First-principles data

crystal; symmetry; system; method; remark; result
alpha-magnesium sesquicarbide; -; Zn_C center (2-fold site), 1 of 24 replaced; r2SCAN; -; "total spin magnetic moment of the cell 2 μ_B; max. atomic spin moment m_s 0.261 μ_B"
cubic STO; Pm-3m; In_Sr center, 1 of 8 replaced; TASK; -; "total spin magnetic moment of the cell 1 μ_B; max. atomic spin moment m_s 0.511 μ_B"
As2Cs3Li3; R-3m; V_Li× center, calculated in a cell of 32 atoms; DSH; -; "total spin magnetic moment of the cell 1 μ_B; max. atomic spin moment m_s 0.225 μ_B"
ZrSn3S6Se2; P3m1; As substituting for S (site 4 of 6), 1 in 18; r2SCAN+rVV10; -; "total spin magnetic moment of the cell 1 μ_B; max. atomic spin moment m_s 0.389 μ_B"
melilite-type Ba2Ge2MgO7; -; In_Ge center, 1 of 4 replaced; PBEsol; -; "total spin magnetic moment of the cell 1 μ_B; max. atomic spin moment m_s 0.230 μ_B"
Se3TeZn4; Pmm2; Bi_Te center, 1 of 4 replaced; rVV10; doubtful: the moment doesn't fit the electron count, so bands are partly filled on this k-mesh; "total spin magnetic moment of the cell 0.556 μ_B; max. atomic spin moment m_s 0.101 μ_B"
GaMg2N4P; Pmn21; Cu_Mg center, 12.5% Cu doping; LDA; -; "total spin magnetic moment of the cell 1 μ_B; max. atomic spin moment m_s 0.425 μ_B"
Al7AsP2Sb4; R3m; Sn_Sb center (site 1 of 4), 1 of 16 replaced; r2SCAN; doubtful: the moment doesn't fit the electron count, so bands are partly filled on this k-mesh; "total spin magnetic moment of the cell 0.556 μ_B; max. atomic spin moment m_s 0.094 μ_B"
HfO2; P42/nmc; Fe substituting for Hf, 1 in 16; r2SCAN; -; "total spin magnetic moment of the cell 4 μ_B; max. atomic spin moment m_s 3.226 μ_B"
zinc metasilicate; R3m; N_O center (site 1 of 3), 16.7% N doping; vdW-DF2; -; "total spin magnetic moment of the cell 1 μ_B; max. atomic spin moment m_s 0.515 μ_B"
elpasolite Cl6Cs2NaSb; -; V_Cs× center, calculated in a cell of 30 atoms; LDA; -; "total spin magnetic moment of the cell 0.988 μ_B; max. atomic spin moment m_s 0.089 μ_B"
GeOSe2Sr; P212121; La_Sr center, 1 of 8 replaced; r2SCAN+D3(BJ); -; "total spin magnetic moment of the cell 1 μ_B; max. atomic spin moment m_s 0.204 μ_B"
O5SiTiZn; Cc; Sb_Si center, 1 of 4 replaced; r2SCAN+D3(BJ); -; "total spin magnetic moment of the cell 1 μ_B; max. atomic spin moment m_s 0.146 μ_B"
H3ILiN; P21; V_H× center (site 2 of 3), calculated in a cell of 48 atoms; r2SCAN+D3(BJ); -; total spin magnetic moment of the cell 1 μ_B
cesium nonachlorodibismuthate; P321; Cd_Bi center, 1 of 4 replaced; HSE06; doubtful; total spin magnetic moment of the cell 1 μ_B
O6OsRa2Y; Fm-3m; N_O center, 1 of 18 replaced; BEEF-vdW; "not the ground state; doubtful"; "total spin magnetic moment of the cell 0.297 μ_B; max. atomic spin moment m_s 0.366 μ_B"
Cl7Mo2O2Tl; Pmmn; V_Cl× center (site 1 of 3), calculated in a cell of 24 atoms; DD-RSH-CAM; -; "total spin magnetic moment of the cell 3 μ_B; max. atomic spin moment m_s 0.998 μ_B"
InCrS3; -; Sb substituting for S (next to 1 Cr and 2 In) in a sheet, 1 in 12; LDA+U; doubtful: the moment doesn't fit the electron count, so bands are partly filled on this k-mesh; "total spin magnetic moment of the cell 12.33 μ_B; max. atomic spin moment m_s 3.180 μ_B"
Pb6Se4SnTe3; Cm; Se_Pb× center (site 4 of 6), calculated in a cell of 42 atoms; r2SCAN; -; "total spin magnetic moment of the cell 2 μ_B; max. atomic spin moment m_s 0.603 μ_B"
YbMnSb2; P4/nmm; Mo substituting for Mn, 1 in 8; BEEF-vdW; "doubtful: the pseudopotential, basis or grid may have caused an error; 4f moments left out"; "total spin magnetic moment of the cell 3.827 μ_B; max. atomic spin moment m_s 3.625 μ_B"
calcium metagermanate perovskite; Pnma; Pd_Ca center, 1 of 8 replaced; r2SCAN; -; "total spin magnetic moment of the cell 2 μ_B; max. atomic spin moment m_s 1.328 μ_B"
Co4CuNi; P-6; Pd_Cu center, 1 of 6 replaced; r2SCAN; doubtful; total spin magnetic moment of the cell 48.21 μ_B
wolframite-type magnesium tungsten oxide; -; Lu_W center, 1 of 8 replaced; mBEEF; -; "total spin magnetic moment of the cell 3 μ_B; max. atomic spin moment m_s 0.701 μ_B"
cubic double perovskite strontium aluminum tantalate; -; Rh_Ta center, 1 of 4 replaced; WC; -; "total spin magnetic moment of the cell 2 μ_B; max. atomic spin moment m_s 0.952 μ_B"